Calculated properties

At the transition-state theory on ωB97M-V//r²SCAN+rVV10 level, H2 adsorbed on amorphous HfO₂ surface with an OH density of 6.7 nm⁻² and chemisorbed O-Ru(C₆H₆)(chd·H)* formed when Ru(C₆H₆)(chd) reacts at O-H* with H transferred to the chd ligand (10 Pa gas pressure, 1.19 nm² cell) (remark: not checked against measurements; one patch of a glass that a learned potential made) shows a log10 θ_mol,eq (fractional, non-reactive) at 250 °C of -7.1.
According to r²SCAN+rVV10, the reaction RuCpEt(CO)2 → Ru(C5H5)(CO)2* + Et* (RuCpEt(CO)2 = dicarbonyl(cyclopentadienyl)(ethyl)ruthenium) on clean c-TaN(100), distorted (1.54 nm² periodic slab model) (remark: not checked against measurements; a structure isn't fully relaxed; the ideal slab's distortion is peculiar to this cell) has an E(adsorbed products) − E(separated reactants), with the surface annealed of -4.21 eV.